Simulation summary

## KNaSbNbO6 [F-43m]
PBE results
average volume per atom: 12.7 Å^3/atom

## GeSb2S4 [I-4m2], P = 3 GPa
PBEsol results
average volume per atom: 21.5 Å^3/atom

## ZrTiO4 [P-4m2], at 12 GPa
PBEsol results
wavenumber of the lowest-lying optical phonon at the Brillouin zone centre (negative if imaginary): -125.3 cm⁻¹

## TaMoW2 [Pmmm]
r²SCAN results
ΔHf: -0.11 eV atom⁻¹

## FePtNi6 [Fm-3m], ε_biax = -2% in the (111) plane
PBE results
cell length a: 7.146 Å
density: 10.99 g/cc
nearest-neighbor distance averaged over all atoms: 2.498 Å
minimum first-shell coordination distance d_min of Pt: 2.498 Å
maximum first-shell bond length around platinum: 2.554 Å
strain perpendicular to the (111) plane: 1.287 %

## Cd2ZnS3 [I-4m2]
PBE results
average volume per atom: 24.0 Å^3/atom

## NbReCo2P2 [Pmn21]
PET-OMat-S (machine-learned potential) results
remark: without LO-TO splitting
ω_max(Γ): 433 cm⁻¹

## LaYO3 [P3m1]
PBE0@PBE results
calculated Eg^dir: 6.789 eV

## NbSSe [P-3m1]
LAK results
density of states N(E) averaged over approximately EF ± 0.2 eV: 0.847 states/eV per atom

## AgCu5Sn2 [Pm], ε_biax = +3% in the (100) plane
optB88-vdW results
calculated band gap Eg: 0.00 eV

## Hf3S4Se2, atomically thin sheet
PBE0@PBE results
ionisation energy: 6.81 eV

## Bi2O3 [P-3m1]
PBE results
calculated Eg^dir: 1.605 eV
measured: Bi2O3 (β, tetragonal, P-421c): band gap 2.58 eV

## ThCu2 [P6/mmm]
PBEsol results
remark: without LO-TO splitting
ω_max(Γ): 196 cm⁻¹

## VSnS4 [P2/m], +3% biaxial strain in the (100) plane
rVV10 results
magnetization M: 0.13 μB/atom

## Pb2HfSnO6 [P4/mmm], P = 15 GPa
revTPSS results
effective mass of electrons: 0.25 m0

## NbMo3S8 [P-6m2]
PBE results
density of states N(E) averaged over approximately EF ± 0.4 eV: 0.190 states/eV per atom

## Ga2PC2 [I4/mmm]
LDA results
density of states N(E) averaged over approximately EF ± 0.2 eV: 0.357 states/eV per atom

## TaWCo4 [P-6m2]
r²SCAN results
average volume per atom: 12.0 Å^3/atom

## AgCu2Al [R3m], P = 6 GPa
SCAN results
density of states N(E) averaged over approximately EF ± 0.2 eV: 0.254 states/eV per atom

## FeCl2, atomically thin sheet
r²SCAN results
nearest-neighbor distance averaged over all atoms: 2.458 Å
geometric thickness (center to center of the outermost atoms): 2.768 Å
cell length a: 3.519 Å
mean distance between the chlorine site and the 3 closest atoms: 2.458 Å

## NbRuS4 [P21/c], P = 5 GPa
PBEsol results
density of states N(E) averaged over approximately EF ± 0.4 eV: 0.545 states/eV per atom

## SnGe2O6 [C222], in the Ti2SnO6 lattice
HSE06 results
calculated band gap Eg: 3.34 eV

## MgCoNi2C [P4/mmm], +1.5% shear strain between [100] and [001]
PBEsol results
nearest-neighbor distance averaged over all atoms: 2.018 Å
minimum first-shell coordination distance d_min of C: 1.838 Å
maximum first-shell bond length around carbon: 1.896 Å

## In4Al3P3As4 [R3m], +1% biaxial strain in the (0001) plane, other dimensions held
PET-OMat-S (machine-learned potential) results
ΔE vs. the undeformed cell: 2.262 meV per atom
average in-plane stress (tensile positive): 1.380 GPa